First-principles data

## A-lanthana, F-Zr pair (F_O–Zr_La), charge -1, spin 1/2, on the O site with 6 La at a mean 2.73 Å, about C1 symmetry, nucleus: La with 6 O at 2.35 to 2.93 Å and 1 F at 2.77 Å, with the most spin
PBEsol on HSE06 geometries results
remark: the cell is far too small for this state; the isotropic part lacks core polarization
isotropic HFCC for lanthanum-139: 33.7 MHz
lanthanum-139 axial hyperfine parameter b (with A∥ = a + 2b): 7.99 MHz